DFT results

| compound | symmetry | functional | volume per atom [Å^3/atom] |
|---|---|---|---|
| ScInN2 | P4/mmm | PET-MAD-S 1.6 (machine-learned potential) | 12.0 |